Computed values

## Bi₂Si₂O₇ [C2/m]
HSE results
theoretical smallest valence-to-conduction band gap at the same k-point: 3.551 eV
harmonic average of the effective mass of holes over crystal directions: 0.870 mₑ

## CsAuZnTe₂ [Cmme]
HSE results
theoretical smallest valence-to-conduction band gap at the same k-point: 2.736 eV

## Tl₃AsSe₃ [R3m], at 0.5 GPa
HSE03 results
theoretical smallest valence-to-conduction band gap at the same k-point: 1.109 eV
lab value: Tl3AsSe3 (R3m) at ambient pressure: band gap = 1.3 eV

## ordered Cs₀.₅K₀.₅H [R3m]
PBEsol+D4 results
theoretical smallest valence-to-conduction band gap at the same k-point: 2.489 eV

## RbLiTeCl₆ [P312]
WC results
theoretical smallest valence-to-conduction band gap at the same k-point: 3.122 eV

## CsMg4P3 [P4/mmm]
DD-r2SCANH results
theoretical smallest valence-to-conduction band gap at the same k-point: 2.577 eV

## ZnCdGe2As4 [I-4]
HSE results
theoretical smallest valence-to-conduction band gap at the same k-point: 0.711 eV

## MgV₂O₆ [C2/m], -2.4% equibiaxial strain in (010)
r2SCANh results
theoretical smallest valence-to-conduction band gap at the same k-point: 4.017 eV